Computed values

When Sc6Bi2SbTe3 (space group C2/m) is calculated with r²SCAN, the shortest bond length from Bi to its first coordination sphere is 2.961 Å and the longest Bi–neighbour distance in the first coordination sphere is 2.965 Å.

When Bi2Te3 (space group C2/m, #12) is calculated with rev-vdW-DF2, the shortest bond length from Bi to its first coordination sphere is 2.981 Å and the longest Bi–neighbour distance in the first coordination sphere is 3.391 Å.

We ran GGA-PBEsol on Na4Cd4P2BiSb (space group Pm) and found that its shortest bond length from Bi to its first coordination sphere is 2.955 Å and its longest Bi–neighbour distance in the first coordination sphere is 3.037 Å.

When Ba4BiI5 (space group Immm, #71) is calculated with r²SCAN (remark: doubtful: the differences between the cells may be largely numerical noise or rounding), the shortest bond length from Bi to its first coordination sphere is 3.488 Å.